First-principles data

| crystal | symmetry | theory | electrons per atom (filled shells, V 3d) | band centre from the Fermi level (filled shells, V 3d) [eV] | electrons per atom (filled shells, Ge 4s) | band centre from the Fermi level (filled shells, Ge 4s) [eV] | electrons per atom (filled shells, Ge 4p) | band centre from the Fermi level (filled shells, Ge 4p) [eV] |
|---|---|---|---|---|---|---|---|---|
| V2GeN | #194 | r²SCAN | 3.8 | -2.69 | 1.5 | -9.19 | 2.9 | -3.86 |